Calculated properties

crystal & symmetry & theory & mean atomic volume [A^3/atom] \\
\hline
rhombohedral CoBeS$_2$ & No. 160 & r2SCAN & 16.2 \\